Simulation summary

When the neutral Sᵢ defect in Cd₄S₃Se (P3m1) (32-atom simulation cell, with respect to the elemental phases) is calculated with MACE-MPA-0 (machine-learned potential), the formation energy is 1.37 eV.
When the neutral v_Te defect in alpha-germanium telluride (R3m) (supercell of 32 atoms, under germanium-rich conditions) is calculated with PBEsol (remark: doubtful: it includes the strain energy of another functional's geometry), the formation energy is 2.42 eV.
We ran PBEsol on a neutral Sr vacancy (next to 1 Cd, 4 Ge and 3 Hg) in Sr4HgCdGe2 (R-3m) (32-atom cell, from the pure elements) and found that its formation energy is 1.30 eV.
When the neutral Nᵢ defect in rock-salt zirconium nitride (Fm3̄m) (supercell of 32 atoms, under nitrogen-rich conditions) is calculated with PBEsol, the formation energy is 3.01 eV.
We ran PBE on neutral interstitial vanadium in body-centered cubic vanadium (32-atom simulation cell, with respect to the elemental phases) (remark: doubtful: it includes the strain energy of another functional's geometry) and found that its formation energy is 4.25 eV.
When a neutral Pt interstitial in Pt4GeSi3 (Pmc21) (32-atom cell, from the pure elements) is calculated with PBE, the formation energy is 1.51 eV.
We ran PBEsol on the neutral v_S defect in a sheet of molybdenum disulfide (MoS₂) (in-plane biaxial strain ε = +1.2%, 36-atom cell, S-rich limit) and found that its formation energy is 3.07 eV.
When the neutral Hᵢ defect in Sn₂Si₄C₅Ge (P3m1) (36-atom simulation cell, with respect to the elemental phases) is calculated with r2SCAN, the formation energy is 0.65 eV.
We ran PET-OMat-S (machine-learned potential) on the neutral Hᵢ defect in Al₂Co (P3̄m1) (supercell of 27 atoms, under cobalt-rich conditions) and found that its formation energy is 0.07 eV.
We ran PBE+D3(BJ) on a neutral Ni vacancy in 1T-NiTe2 (P-3m1) (27-atom cell, Te-rich) and found that its formation energy is 0.49 eV.
When the neutral Sr_Ca defect (14-fold site) in Ca₂Sr₂Sb₂O (Imm2) (35-atom simulation cell, with respect to the elemental phases) is calculated with PBE (remark: doubtful: it includes the strain energy of another functional's geometry), the formation energy is 0.33 eV.
We ran r2SCAN on a neutral Nb vacancy in HfNbW2C3 (R3m) (28-atom cell, from the pure elements) and found that its formation energy is 4.78 eV.
When a neutral Te-on-Bi antisite in a sheet of Bi2Sb2SeTe5 (20-atom cell, from the pure elements) is calculated with r2SCAN+rVV10 (remark: doubtful: it includes the strain energy of another functional's geometry), the formation energy is 1.34 eV.
We ran r2SCAN on the neutral Hᵢ defect in K₆Si₂O₇ (P2₁/c) (30-atom simulation cell, with respect to the elemental phases) and found that its formation energy is 2.22 eV.
When the neutral Au_Cu defect in CuAuO (Cmme) (24-atom simulation cell, with respect to the elemental phases) is calculated with TPSS (remark: doubtful: it includes the strain energy of another functional's geometry), the formation energy is 0.83 eV.
We ran PET-OMat-S (machine-learned potential) on the neutral v_Mo defect in MoWSe₂Te₂ (P3m1) (24-atom simulation cell, with respect to the elemental phases) (remark: doubtful: it includes the strain energy of another functional's geometry) and found that its formation energy is 3.39 eV.
When the neutral Bᵢ defect in TiZrN₂ (R3̄m) (32-atom simulation cell, with respect to the elemental phases) is calculated with MACE-MPA-0 (machine-learned potential), the formation energy is 3.55 eV.
We ran r2SCAN on the neutral Cuᵢ defect in ceria (CeO₂) (Fm3̄m) (supercell of 24 atoms, under cerium-rich conditions) (remark: doubtful: it includes the strain energy of another functional's geometry) and found that its formation energy is 3.09 eV.
When the neutral Sn_Pb defect (12-fold site) in TiSnPb₂O₆ (P4mm) (30-atom simulation cell, with respect to the elemental phases) is calculated with PBE (remark: doubtful: it includes the strain energy of another functional's geometry), the formation energy is 0.30 eV.
When the neutral v_C defect (site 5 of 6) in SnSi₇C₆Ge₂ (Pm) (32-atom simulation cell, with respect to the elemental phases) is calculated with r2SCAN+D3(BJ)-ATM (remark: doubtful: it includes the strain energy of another functional's geometry), the formation energy is 2.17 eV.
We ran LDA on a neutral Ni vacancy in TiNiSi2 (P4/mmm) (32-atom cell, from the pure elements) and found that its formation energy is 0.99 eV.
We ran r2SCAN on a neutral S interstitial in NiGaS2Br2 (Pmm2) (24-atom cell, from the pure elements) (remark: doubtful: it includes the strain energy of another functional's geometry) and found that its formation energy is 0.75 eV.
We ran rVV10 on the neutral v_Te defect (site 3 of 5) in W₄S₃Te₅ (P3m1) (48-atom simulation cell, with respect to the elemental phases) and found that its formation energy is 1.72 eV.
When the neutral Oᵢ defect in potassium zirconate (K₂ZrO₃) (Pnma) (24-atom simulation cell, with respect to the elemental phases) is calculated with PBEsol, the formation energy is 0.06 eV.